First-principles data

- reaction of the F⁻ anion with the silicon nitride model compound Si(OH)F2-NHSiH3 to break the Si–N bond under aqueous conditions, 3 further explicit waters, etchant at 1 mol/L, associative path: r2SCAN-D4/SMD//B3LYP-D4 (remark: this method missed its lab check) Gibbs energy of the third intermediate relative to the separated reactants (adduct, 25 °C) -13.6 kJ/mol, Gibbs energy of the fourth transition state relative to the separated reactants (Si-N breaks, 25 °C) -2.1 kJ/mol, Gibbs energy of the product complex relative to the separated reactants (25 °C) -38.3 kJ/mol
- Mo(NH)F2* → MoF2* + NH* on the Mo/N-terminated β-Mo2N(001) surface: r2SCAN+rVV10//rev-vdW-DF2 (remark: the same calculation in rev-vdW-DF2 missed its lab check) activation barrier from the adsorbed reactant 1.28 eV
- gas-phase reaction WBr5 → WBr4 + Br: optB88-vdW//PBE0-D3(BJ) (remark: not checked against measurements; spin-orbit coupling is treated only roughly) reaction enthalpy at 298 K 228.3 kJ/mol
- gas-phase dissociative ionization e⁻ + Si(OH)(OEt)3 → Si(OEt)3 + OH⁺ + 2 e⁻: B2GP-PLYP-D3(BJ)//ωB97X-D3(BJ) (remark: not checked against measurements) thermochemical threshold energy at 0 K 18.76 eV
- bare Ge(100) p(2×2) surface with tilted dimers, Si atom (in H8NSi3; bonded to 2 H and N, and to Ge of the surface) of reacted trisilylamine (split into H8NSi3 (on Ge) and H (on Ge)), coverage 0.78 per nm²: HSE06 ΔSCF on r2SCAN+rVV10 geometries (remark: its lab check passed, but had no case like this; other products may be lower) core-level Si 2p3/2 binding energy (from the vacuum level of the adsorbate-free surface, calibrated to one measured line) 105.62 eV
- bare m-ZrO2(-111) surface, ordered monolayer of the carboxylic acid C19H38O2 (R-COOH → RCOO* + H*, R = octadecyl, H* on a surface anion), 2.25 molecules per nm², 1 per cell: rev-vdW-DF2 (remark: not checked against measurements) reaction energy per molecule (from the uncoated surface and the gas, negative if favourable) -3.70 eV, reaction energy per area (from the uncoated surface and the gas, negative if favourable) -8.3 eV/nm²
- anatase TiO2:Zr (6 Zr_Ti per 8 f.u.), one quasi-random cell, stress-free, space group P-1: HSE06 on r2SCAN+rVV10 geometries (remark: not checked against measurements) theoretical band gap 4.45 eV
- polar orthorhombic ZrO2 (space group 29) with cation-site Bi at 18.8% and compensating O vacancies on 4.69% of the O sublattice, stress-free, one quasi-random Zr26Bi6O61 cell: r2SCAN+rVV10 (remark: a more distorted form of the stress-free polar phase is lower) density 6.721 g/cm³, effective polar phonon frequency 272 cm-1
- SiO2(101) (α-cristobalite, 4.9 single silanols/nm²), band of the O-H stretch of weakly hydrogen-bonded OH bonded to Si (one mode per cell) at the reacting site before the step O-H* + Hf(MeCp)2Me(OMe) → O-Hf(MeCp)2(OMe)* + CH4, 1.6 nm² cell: PBEsol (remark: not checked against measurements; rough, from few k-points) infrared intensity (per cell, summed over both in-plane directions) 540 km/mol
- the second transition state in the aqueous cleavage of the Sn-O bond of Sn(CH3)(OH)2-OSn(OH)2CH3 (a cluster model of a tin-oxo resist) by HF2⁻, 3 further explicit waters, etchant at 1 mol/L, a path on which the metal first binds the new group; at this point: Sn-F forms: B3LYP-D4/C-PCM Sn-O distance (bond to the leaving group) 1.997 Å, magnitude of the imaginary frequency 65 cm-1, Sn-F distance (forming bond) 2.958 Å, angle between the forming bond and the bond to the leaving group 162 degrees
- the gas-phase dissociation SiH(NH2) → Si(NH2) + H: r2SCAN-D4//ωB97X-D3(BJ) (remark: not checked against measurements) bond dissociation energy at 0 K 3.06 eV
- surface reaction CF(a) → C(a) + F(a) on the Co(0001) facet: harmonic transition-state theory on r2SCAN+rVV10//rev-vdW-DF2 (remark: the same calculation in rev-vdW-DF2 missed its lab check on barriers) log10 of the forward rate constant in s⁻¹ (200 °C) -0.3, log10 of the forward rate constant in s⁻¹ (300 °C) 2.0, log10 of the forward rate constant in s⁻¹ (400 °C) 3.7, log10 of the backward rate constant in s⁻¹ (300 °C, per site at unit coverages) -1.8